{"compound": "V4Rh4Co", "space_group": "I4/mmm", "system": "(001) surface, 5.5 Å film", "method": "r2SCAN", "remark": "doubtful", "surface energy γ [J/m²]": 2.63}
{"compound": "B20 PtAl", "space_group": "P213", "method": "HISS", "average DOS within approximately ±0.4 eV of the Fermi level [states/eV per atom]": 0.149}
{"compound": "FeIrPt6", "space_group": "I4/mmm, tetragonal", "method": "PBEsol", "frequency of the lowest Γ-point optical mode (negative values denote imaginary frequencies) [cm^-1]": 85.08}
{"compound": "MgHfAs2", "space_group": "R3m", "system": "(11-20) surface, 7.6 Å film", "method": "BEEF-vdW", "remark": "doubtful: the gap is so narrow that the bands may be crossed or inverted", "computed band gap [eV]": 0.11}
{"compound": "CaPd4In2", "space_group": "P4_2/mnm, tetragonal", "method": "PET-OMAD-S (machine-learned potential)", "heat of formation [eV/atom]": -0.52}
{"compound": "HfTaAu", "space_group": "P4/nmm, tetragonal", "system": "(100) surface, 5.1 Å thick film", "method": "r2SCAN", "vacuum work function [eV]": 3.81}
{"compound": "HgGa2Se2", "space_group": "C2/m, monoclinic", "system": "(010) surface, 9.3 Å thick film", "method": "PBEsol", "conduction band minimum below the vacuum level [eV]": 4.17}
{"compound": "In2PAs", "space_group": "Pmc2_1, orthorhombic", "system": "(010) surface, 14.6 Å thick film", "method": "optB86b-vdW", "conduction band minimum below the vacuum level [eV]": 4.46}
{"compound": "Ta3W4Cr", "space_group": "P4/mmm, tetragonal", "method": "SCAN+rVV10", "average DOS within approximately ±0.4 eV of the Fermi level [states/eV per atom]": 0.532}
{"compound": "AgRhGeS4", "space_group": "Imma, orthorhombic", "system": "As_S defect (next to 1 Ag, 1 Ge and 2 Rh), substituted fraction x = 1/16", "method": "r2SCAN+D3(BJ)-ATM", "remark": "doubtful: the moment doesn't fit the electron count, so bands are partly filled on this k-mesh", "total spin moment per cell [μB]": 0.503, "largest on-site spin moment [μB]": 0.089}
{"compound": "LaCu4Ga", "space_group": "F-43m, cubic", "system": "Zn_Cu defect, substituted fraction x = 1/16", "method": "HSE06", "computed maximum bandgap in the neighbourhood of the Fermi energy [eV]": 0.302, "computed HOMO-LUMO gap [eV]": 0.000}
{"compound": "MnFe2Pt", "space_group": "I4/mmm, tetragonal", "system": "(100) surface, 7.2 Å thick film", "method": "r2SCAN", "remark": "not the ground state", "average DOS within approximately ±0.2 eV of the Fermi level [states/eV per atom]": 0.734, "spin polarization near the Fermi level [%]": -53.82, "largest on-site spin moment [μB]": 4.113}